Calculated properties

Task: estimate the r2SCAN meta-GGA result for BeTiGe (space group I4/mmm).
Answer: elastic shear modulus 77 GPa and Young modulus 193 GPa

Q: What does r2SCAN+U give for ReVBr6 (space group R3)?
A: The enthalpy of formation is -0.75 eV/atom.

Q: What does r2SCAN meta-GGA give for RhNaH6 (space group Amm2)?
A: The crystallographic density Dx is 2.88 g/cm³, the formation energy with respect to competing phases is 134 meV per atom and the atomization energy per atom is 2.64 eV/atom.

Task: estimate the r2SCAN meta-GGA result for TcCr (space group Pm-3m).
Answer: magnetic moment per atom 0.44 μB per atom